Calculated properties

MgSc₃O [Pmmm] / DFT-HSE06 / density of states N(E) averaged over approximately EF ± 0.2 eV: 0.477 states/eV per atom / Hill-averaged shear modulus GH: 49.91 GPa / modulus of elasticity (Hill average): 123.4 GPa / Poisson's ratio (Voigt–Reuss–Hill average): 0.236 / aggregate compressional wave velocity VP: 6.794 km/s / polycrystalline transverse sound velocity: 3.991 km/s